## pristine Ru(0001) against a methylated amorphous SiO₂ model of SiOCH bearing 2.8 Si-CH₃ and 1.4 OH groups per nm², initial uptake of tricarbonyl(1,3-cyclohexadiene)ruthenium after the inhibitor 3-hexyne (100 Pa; a layer with a one-molecule gap in each cell wherever it stays), under 10 Pa of precursor
transition-state theory on rev-vdW-DF2//r²SCAN+rVV10 (no better than guessing on published processes) results
remark: this method missed its lab check on sticking probabilities; first steps on ideal surfaces, not a film's selectivity; one patch of a glass that a learned potential made; the limits are for a further step that takes 1 s or no time; the slab may have a lower form; this approach missed its lab check on selectivity; uptake on Ru(0001) is rough
lower limit of log10 of the uptake-rate ratio Ru(0001)/SiOCH at 150 °C: 4.8
lower limit of log10 of the uptake-rate ratio Ru(0001)/SiOCH at 250 °C: 3.7
lower limit of log10 of the uptake-rate ratio Ru(0001)/SiOCH at 350 °C: 2.9
upper limit of log10 of the uptake rate on Ru(0001) over that on SiOCH at 150 °C: 7.2
upper limit of log10 of the uptake rate on Ru(0001) over that on SiOCH at 250 °C: 5.5
upper limit of log10 of the uptake rate on Ru(0001) over that on SiOCH at 350 °C: 4.3